Computed values

Task: estimate the DFT (r2SCAN) result for MgTe$_{9}$ [C2].
Answer: net magnetic moment μ 0.00 μ_B/atom

Task: estimate the DFT (r2SCAN) result for Fe$_{2}$Mn$_{2}$ThP$_{12}$ [C2/m].
Answer: net magnetic moment μ 0.12 μ_B/atom

Task: estimate the r2SCAN+rVV10 result for CaPdO2 [P4/mmm].
Answer: net magnetic moment μ 0.00 μ_B/atom

Q: What does DFT (r2SCAN) give for Mo$_{8}$Ti$_{3}$Sc$_{9}$Ge$_{4}$Si$_{12}$ [Pm]?
A: The net magnetic moment μ is 0.00 μ_B/atom.

Q: What does DFT (r2SCAN) give for Ge4SiO4TeSe5 [P-4]?
A: The net magnetic moment μ is 0.00 μ_B/atom.

Q: What does DFT (r2SCAN) give for AgBiS2 [Pnma]?
A: The net magnetic moment μ is 0.00 μ_B/atom.

Q: What does DFT (r2SCAN) give for double perovskite NbYBa$_{2}$O$_{6}$?
A: The net magnetic moment μ is 0.00 μ_B/atom.

Task: estimate the r2SCAN+rVV10 result for Sn$_{2}$Cu$_{2}$SrTe$_{4}$ [Cm].
Answer: net magnetic moment μ 0.00 μ_B/atom